With RPBE on r2SCAN geometries, we obtain for V_Ti in a-TiN (averaged over the different sites) (remark: not checked against measurements; a learned potential made the glass; sites were chosen for an easy hop of the host's atom) an activation barrier for an adjacent Ti atom to fill the vacancy of 1.15 eV.
With PBEsol on r2SCAN geometries, we obtain for V_Ti in a-Ti35Al15N50 (averaged over the different sites) (remark: not checked against measurements; a learned potential made the glass; sites were chosen for an easy hop of the host's atom) an activation barrier for an adjacent Ti atom to fill the vacancy of 0.64 eV.